{"compound": "[010](201) symmetric tilt grain boundary in C11b-type MoSi2", "method": "RPBE", "remark": "not checked against measurements", "separation energy [J/m^2]": 2.88}
{"compound": "silanol-terminated SiO2(101) in the α-cristobalite structure, αOH = 4.9 OH/nm² (single silanols only)", "system": "reaction O-Mo(NMe2)3* → O-MoH(NMe2)2* + MeN=CH2 (β-hydride elimination; following O-H* + Mo(NMe2)4 → O-Mo(NMe2)3* + HNMe2; the grafted Mo is bonded to one O of the surface), 1.63 nm² cell", "method": "rev-vdW-DF2//r²SCAN+rVV10", "remark": "not checked against measurements; a structure isn't fully relaxed", "energy of reaction to the separated products [eV]": 2.02, "E_des (product) [eV]": 1.56}
{"compound": "monoclinic arsenic triselenide", "space_group": "P2_1/c", "system": "B incorporated on the Se sublattice, on the 4e site with 2 As neighbours at a mean 2.41 Å", "method": "DD-RSH-CAM", "remark": "a lower state may be missing", "E(+/-) - E_VBM [eV]": 0.94, "E_CBM - E(+/-) [eV]": 1.25}
{"compound": "NH3 adsorbed on the Ir(111) surface precovered with 13.6 × 10^14 F atoms/cm²", "system": "1.03 nm² cell", "method": "rev-vdW-DF2", "remark": "this method missed its lab check on clean surfaces", "adsorption energy E_ads (negative = bound) [eV]": -3.06, "ΔE_ads relative to the clean surface (positive = weaker adsorption) [eV]": -1.76}
{"compound": "clean (010) face of orthorhombic NiSi (Pnma, shortest axis b)", "system": "surface Ni atom (bonded to H and 4 Si; 0.1 Å above the adsorbate-free surface's top heavy atom) beside reacted SiH2I2 (split into SiH2 (on Ni and Si), I (on Ni) and I (on Si)), coverage 0.89 per nm²", "method": "PBEsol ΔSCF on r²SCAN+rVV10 geometries", "remark": "its lab check passed, but had no case like this; the thin slab distorts; the surface is metastable, as it has a lower form; its calibration, in a metal, may not carry over; other products may be lower", "Fermi-referenced Ni 2p3/2 XPS binding energy calibrated to a single measured peak [eV]": 852.95}
{"compound": "4H-silicon carbide", "space_group": "P6_3mc", "system": "Os incorporated on the Si sublattice, on the hexagonal site of Si, net spin 0 μB at charge 0 and 1 μB at charge -1", "method": "HISS", "remark": "such values missed their lab check", "photoluminescence linewidth at 0 K for recombination of a valence-band hole with the defect in charge state -1 [eV]": 0.39}
{"compound": "clean Cu(111)", "system": "ordered monolayer of the phosphonic acid C10H6F17O3P (R-PO(OH)2 → RPO3* + H2, R = 1H,1H,2H,2H-perfluorodecyl), 2.6 molecules per nm², 1 per cell", "method": "BEEF-vdW on rev-vdW-DF2 geometries", "remark": "this kind of calculation missed its lab check; such changes were mostly too negative", "WF shift vs. uncoated substrate [eV]": 1.05}
{"compound": "amorphous Ta2O5 with 4.7 OH/nm²", "system": "reaction Ru(dmbd)(CO)3 → Ru(dmbd)(CO)2* + CO (Ru(dmbd)(CO)3 = tricarbonyl(2,3-dimethylbutadiene)ruthenium), 1.27 nm² cell, gas at 10 Pa", "method": "transition-state theory on HSE06-D3(BJ)//r²SCAN+rVV10", "remark": "r2SCAN+rVV10 missed its lab check on sticking probabilities; one patch of a glass that a learned potential made; other bonds change too; the slab has a lower form", "activation energy for reaction out of the adsorbed state from the Arrhenius equation at 250 °C [eV]": 1.87, "log10 of the surface reaction rate constant relative to the adsorbed state, k in s⁻¹, T = 250 °C": -4.5, "log10 kr (reverse reaction, kr in s⁻¹) at 250 °C": 6.8, "log10 of the probability of reaction per gas-surface collision at 250 °C": -11.0}
{"compound": "Ta (tantalum)", "space_group": "Im-3m", "system": "in shear on (123) along [11-1], other stresses relaxed", "method": "r²SCAN", "interatomic distance of the Ta-Ta neighbours stretched most by the load at 23% strain in shear [Å]": 3.626, "interatomic distance of the Ta-Ta neighbours stretched most by the load at 24.5% strain in shear [Å]": 3.666, "interatomic distance of the Ta-Ta neighbours stretched most by the load at 24.9% strain in shear [Å]": 3.682, "interatomic distance of the Ta-Ta neighbours stretched most by the load at 25.4% strain in shear [Å]": 3.699, "interatomic distance of the Ta-Ta neighbours stretched most by the load at 26.2% strain in shear [Å]": 3.744}
{"compound": "tetragonal strontium titanate", "space_group": "I4/mcm", "system": "Zn incorporated on the Ti sublattice, charge -2, atom: Ti with 6 O at 1.83 to 2.03 Å, 3.9 Å from the defect", "method": "r²SCAN", "ground-state Bader charge of Ti [e]": 2.28, "Bader charge difference Δq of Ti (defective minus pristine crystal) [e]": -0.02}
{"compound": "BHOH* dissociation into BH* and OH* on W(110)", "method": "harmonic transition-state theory on optB88-vdW//rev-vdW-DF2", "remark": "the same calculation in rev-vdW-DF2 missed its lab check on barriers", "log10 of the rate constant of the forward reaction in s⁻¹ at 200 °C": 3.2, "log10 of the rate constant of the forward reaction in s⁻¹ at 300 °C": 4.8, "log10 of the rate constant of the forward reaction in s⁻¹ at 400 °C": 6.0, "log10 of the reverse rate constant in s⁻¹ at 300 °C, per site at unit coverages": 3.8}
{"compound": "Ru(Me-amd)(CO) adsorbed on Al-terminated RuAl(100)", "system": "Me-amd: N,N'-dimethylacetamidinate", "method": "RPBE//rev-vdW-DF2", "remark": "the same calculation in rev-vdW-DF2 missed its lab check", "formation energy E_f with respect to solid ruthenium and gaseous CH4, NH3, H2O and H2 [eV]": 6.18}
{"compound": "non-crystalline Si3N4 with 4.3 surface NH2 and 4.3 surface NH per square nanometer", "system": "reaction Ru(chd)(CO)3 → RuC9H8O3(NH2)* (in which the surface's Si-N bond parts, with what it took from the surface in brackets; Ru(chd)(CO)3 = tricarbonyl(1,3-cyclohexadiene)ruthenium) at a full inhibitor layer of acetic acid (bound by AcOH + NH2* → C2H3O2* + NH3; 4.3 per nm²), less one molecule per cell,, 1.16 nm² cell, gas at 10 Pa", "method": "transition-state theory on ωB97M-V//r²SCAN+rVV10", "remark": "not checked against measurements; its edge-sharing tetrahedra may be unusually reactive; one patch of a glass that a learned potential made; the product can fall back, so it assumes a further step that takes 1 s; the slab has a lower form; with estimated vibrations", "log₁₀ of the net reaction rate per surface site (s⁻¹) at 150 °C, side reactions ignored": -11.0, "log₁₀ of the net reaction rate per surface site (s⁻¹) at 250 °C, side reactions ignored": -9.6, "log₁₀ of the net reaction rate per surface site (s⁻¹) at 350 °C, side reactions ignored": -9.7}
{"compound": "gaseous Co(PF3)3", "system": "name: tris(trifluorophosphine)cobalt", "method": "PBE0-D3(BJ)//ωB97X-D3(BJ)", "remark": "not checked against measurements", "vertical IP [eV]": 8.23, "adiabatic ionization potential [eV]": 7.17}
{"compound": "free-standing (001) slab of polar orthorhombic (Pca21) ZrO2 with 6 cation layers", "system": "polar axis c, with 4 H2O taken up on each face per 27 Å² cell, faces named by its polarization as cut", "method": "r²SCAN on r²SCAN+rVV10 geometries", "remark": "not checked against measurements; the film left that phase as it relaxed, and what it became depends on the search; some molecules are loosely bound and turn easily; sensitive to the arrangement of H", "vacuum-level shift on going from the negatively to the positively polarised face [eV]": -1.52}
{"compound": "amorphous Al2O3 with 7.2 OH per nm²", "system": "reaction O-H* + MoO2Cl2 → O-MoO2Cl* + HCl at a full inhibitor layer of methanesulfonic acid (bound by MeSO3H + OH* → CH3SO3* + H2O; 3.6 per nm²), less one molecule per cell,, 1.11 nm² cell, gas at 10 Pa", "method": "transition-state theory on optB88-vdW//r²SCAN+rVV10", "remark": "not checked against measurements; one patch of a glass that a learned potential made; the slab has a lower form; with estimated vibrations", "activation energy for reaction out of the adsorbed state from the Arrhenius equation at 400 °C [eV]": 1.27, "log10 of the surface reaction rate constant relative to the adsorbed state, k in s⁻¹, T = 400 °C": 3.7, "log10 of the probability of reaction per gas-surface collision at 400 °C": -4.3}
{"compound": "Si vacancy on Ni/Si-terminated δ-Ni2Si(001)", "system": "ideal cut, lowest-energy termination", "method": "r²SCAN + transition-state theory with r²SCAN vibrations", "remark": "this method missed its lab check on pure metals' adatoms; its lowest form is Si vacancy plus Ni vacancy plus Ni adatom; a lower path may exist; a lower form of the defect may exist; may not be converged with the cell's size; this ideal face wouldn't be stable in equilibrium", "log10[Dd (cm²/s)] across [010] at T = 300 °C": -12.8}
{"compound": "substitutional N at the O site in low-density amorphous InGaZnO4 (ρ = 5.24 g/cm³)", "system": "at an O site originally bonded to Zn at 2.00 Å, In at 2.04 Å, In at 2.05 Å, Fermi level at the conduction band minimum, against ½N2 and ½O2", "method": "HSE06", "remark": "a learned potential made the glass; not checked against measurements, and a related check on crystals missed; one site in one model", "formation energy of the defect in the +1 charge state [eV]": 5.02, "formation energy of the defect in the -1 charge state [eV]": 3.67}
{"compound": "otherwise H-passivated Si(110) surface", "system": "reaction Ge2H6(g) → Ge2H5* + H* (dissociative adsorption) at two bonded surface atoms (bare Si and bare Si), 1.25 nm² cell", "method": "transition-state theory on HSE06-D3(BJ)//r²SCAN+rVV10 with a CCSD(T) cluster correction", "remark": "r2SCAN+rVV10 missed its lab check on barriers", "log k (base 10, s⁻¹) referenced to the adsorbed state, T = 800 °C": 10.3, "log k (base 10, s⁻¹) referenced to the adsorbed state, T = 1000 °C": 10.7}
{"compound": "gaseous SnMe2(OMe)2", "system": "name: dimethoxodimethyltin", "method": "r²SCAN-D4//ωB97X-D3(BJ)", "remark": "not checked against measurements", "vertical IP [eV]": 8.77, "adiabatic ionization potential [eV]": 8.47, "adiabatic electron affinity (AEA) [eV]": 0.35, "anion vertical detachment energy [eV]": 1.86}
{"compound": "a-In-Ga-Zn-O (In:Ga:Zn = 10:1:1) containing an Cl_i defect", "system": "at a site where it rests at charge -1 as a chloride ion, with Cl bonded to In at 2.49 Å, In at 2.54 Å, Fermi level at the conduction band minimum, against ½Cl2", "method": "DD-PBE0", "remark": "a learned potential made the glass; not checked against measurements; one site in one model", "formation energy of the defect in the -1 charge state [eV]": -1.00}
{"compound": "gas-phase ion-pair formation e⁻ + AuMe → Au⁻ + CH3⁺ + e⁻", "method": "ωB97M-V//ωB97X-D3(BJ)", "remark": "not checked against measurements", "thermochemical threshold Eth(0 K) [eV]": 10.37}
{"compound": "gas-phase reaction [GaMeCl2]2 → 2 GaMeCl2", "method": "a collision-limit estimate on ωB97M-V//PBE0-D3(BJ)", "remark": "not checked against measurements", "maximum possible log10 k∞ at 200 °C, k∞ in s⁻¹": 8.0, "maximum possible log10 k∞ at 300 °C, k∞ in s⁻¹": 10.0, "maximum possible log10 k∞ at 400 °C, k∞ in s⁻¹": 11.3}
{"compound": "bixbyite indium oxide", "system": "H at an interstitial site complexed with Al incorporated on the In sublattice, in its lowest form at each charge", "method": "DD-r²SCAN", "remark": "not checked against measurements", "lowest principal elastic dipole moment at charge +1 and EF = Ev (positive sign: defect expands the lattice) [eV]": -11.1, "intermediate principal value of the elastic dipole tensor (positive = expansive) for charge state +1, Fermi level at the VBM [eV]": -9.5, "largest eigenvalue of the defect force-dipole tensor at charge +1, with the Fermi level at the valence band edge (positive when the defect expands the lattice) [eV]": -7.0}
{"compound": "bilayer of MoSSe (S-Mo-Se from the bottom) on MoSe2 midway between AbA BcB and AbA CaC stacking", "system": "sites lettered from the bottom, anions in capitals, strained to a common lattice", "method": "r²SCAN+rVV10", "remark": "not checked against measurements", "total energy relative to the AbA BcB configuration [meV per unit cell]": 18.36, "vertical separation between the closest atomic planes of neighboring layers [Å]": 3.263, "potential step ΔV (upper minus lower vacuum) [mV]": 645.4}
{"compound": "lone Si atom on a substrate-free monolayer of hexagonal BN with one vacant N site", "system": "the relaxed defect's two sides differ, and one is called the upper, where it lands from above", "method": "r²SCAN+rVV10", "height above the sheet's mid-plane [Å]": 1.38, "Bader charge q on the Si atom [e]": 1.51, "magnetic moment in the PAW sphere of Si [μB]": 0.28, "distance from the guest Si to the nearest B atom in the sheet [Å]": 1.95, "displacement of the most displaced sheet atom [Å]": 1.27, "magnetic moment from the integrated net spin density [μ_B]": 1}
{"compound": "glassy LaAlO3", "system": "reaction La-O + H2O → La-OH + H-O of one molecule with one La-O bond, at one 2.5 Å bond picked for a low transition state, with the attacked La bonded to 6 O, and the leaving O to 1 Al and 3 La at angles of 91°, 111° and 141° to the bond", "method": "r²SCAN+rVV10", "remark": "barely checked against measurements; a learned potential made the glass; other bonds change too; probably about 0.2 eV too low, to judge by coupled cluster on molecules; the search is unsure in glasses with a metal; next to no barrier is left with zero-point energy; the attacked bond doesn't fully break", "activation energy relative to the molecule's lowest-energy state next to the bond [eV]": 0.04}
{"compound": "Heusler Cu2HfAl", "space_group": "Fm-3m", "system": "r2SCAN structure", "method": "r²SCAN+SOC + Boltzmann transport with a constant mean free path", "remark": "not checked against measurements", "[ρ(B) − ρ(0)]/ρ(0) (orbital, B ⊥ J, mean of three axes, Bλ = 100 T nm) [%]": 0.20, "[ρ(B) − ρ(0)]/ρ(0) (orbital, B ⊥ J, mean of three axes, Bλ = 1000 T nm) [%]": 10, "orbital LMR at B × MFP = 100 T nm (mean of three axes) [%]": 0.27, "orbital LMR at B × MFP = 1000 T nm (mean of three axes) [%]": 13}
{"compound": "Al3Sc (scandium trialuminide)", "space_group": "Pm-3m", "system": "isolated [100] nanowire with a diameter of 2.16 nm, made, 88 atoms per repeat, as Al66Sc22", "method": "r²SCAN", "remark": "not checked against measurements", "energy per atom relative to the bulk crystal at 0 K [eV per atom]": 0.318, "energy relative to bulk, normalised to the nominal surface area (T = 0 K) [J/m^2]": 1.61}
{"compound": "gaseous AlCl2(NiPr2)", "system": "name: dichloro(diisopropylamido)aluminium", "method": "PBE0-D3(BJ)//ωB97X-D3(BJ)", "vertical IP [eV]": 8.28}
{"compound": "beta-Ga2O3", "space_group": "C2/m", "system": "F on O's site next to a vacancy of Ga, charge +1, spin 3/2, on the Ga site with 4 O at a mean 1.84 Å and the O site with 3 Ga at a mean 1.91 Å, about Cs symmetry", "method": "HSE06", "remark": "the ground state is unsure", "N↑ − N↓ summed over all F atoms [electrons]": 0.00, "N↑ − N↓ summed over all Ga atoms [electrons]": -0.05, "N↑ − N↓ summed over all O atoms [electrons]": 3.05}
{"compound": "m-Hf0.5Zr0.5O2 (111) slab in vacuum (P21/c, 5 cation layers)", "system": "Hf and Zr in alternate planes, with 4 HF taken up on each face per 49 Å² cell", "method": "r²SCAN+rVV10", "remark": "not checked against measurements; sensitive to the arrangement of H", "mean bond length of F bound to 1 cation (at the face with the higher vacuum level) [Å]": 1.98, "mean Bader charge of F bound to 1 cation (at the face with the higher vacuum level) [e]": -0.74, "mean M–(μ_2-F) bond distance on the face with the higher vacuum energy level [Å]": 2.09, "average partial charge (Bader) of F with cation coordination number 2 at the higher-vacuum-level termination [e]": -0.76, "mean M–(μ_3-O) bond distance on the face with the higher vacuum energy level [Å]": 2.08, "average partial charge (Bader) of O with cation coordination number 3 at the higher-vacuum-level termination [e]": -1.30}